DFT results

Rb2NaMnO4 (P21/m), Tc substituting for Mn, 1 in 4 / r²SCAN / largest on-site spin moment: 1.555 Bohr magnetons
monoclinic Ta2NbMo8 (C2/m), (001) facet, 20.5 Å film / HSE / average DOS within approximately ±0.2 eV of the Fermi level: 0.457 states/eV per atom
trigonal Zn3Se2Te (P3m1), bromine substitutional on selenium (Br_Se) (site 1 of 2), 1 in 8 / HSE / calculated width of the largest electronic gap close to E_F: 1.295 eV / calculated energy of the lowest unoccupied state relative to the highest occupied state: 0.000 eV
TiGa (P-1), neutral H interstitial, 32-atom cell / HSE / average DOS within approximately ±0.4 eV of the Fermi level: 0.511 states/eV per atom
hexagonal magnesium boronitride (Mg3BN3) (P6_3/mmc), gold substitutional on boron (Au_B), 1 in 6 / optB88-vdW (remark: doubtful: it includes the strain energy of another functional's geometry) / substitution energy: 5.20 eV
Y4ZnAl, (101) thin film, about 10 Å thick, with Sc for the outermost Y / vdW-DF-cx / work function φ: 3.28 eV
tetragonal HfGaAl (P4/nmm), (100) facet, 9.6 Å film / r²SCAN / average DOS within approximately ±0.2 eV of the Fermi level: 0.547 states/eV per atom
tetragonal V5Ru2Fe (I4/mmm), (100) facet, 6.2 Å film / HISS (remark: doubtful: it includes the strain energy of another functional's geometry) / surface formation energy: 3.40 J/m²
hexagonal Ca2NI (P6_3/mmc), neutral iodine vacancy (V_I), 32-atom cell, from the pure elements / GGA-PBEsol / ΔE_f: 3.25 eV
tetragonal ZrTa3C4 (I4/mmm), neutral carbon vacancy (V_C) (next to 5 Ta and 1 Zr), 40-atom cell / r²SCAN+D3(BJ)+SOC / average DOS within approximately ±0.4 eV of the Fermi level: 0.290 states/eV per atom
RuB (P-6m2) / SevenNet-0 (machine-learned potential) / V/N: 10.4 A^3/atom
tetragonal Pt2Pd (I4/mmm), (110) facet, 3.9 Å film / MS-B86bl (remark: doubtful) / average DOS within approximately ±0.2 eV of the Fermi level: 1.778 states/eV per atom